Formula	Case	Method	Remark	ΔE_B(O 1s, initial state) with respect to the pristine-film O average [eV]	O 1s BE shift (initial state only, same atom, defective minus pristine) [eV]
a-InGaZnO4 at a low density of 5.53 g/cm³	O atom (bonded to 3 Ga; 2.76 Å from the defect) at an O vacancy holding one H (charge -1; as H on metal; the missing O was bonded to 1 In, 1 Ga and 2 Zn; nearest metals Zn at 1.9 Å, Ga at 1.9 Å, In at 2.3 Å, Zn at 2.4 Å and Ga at 3.5 Å)	r2SCAN meta-GGA	not checked against measurements; a learned potential made the glass; it may ionize in a larger cell; metals trap two of the electrons, and in HSE06 such forms are almost never as stable as charge +1; without the cell's charged background, about 0.2 eV higher per unit of positive charge; with the core hole its sign may differ	0.16	-0.04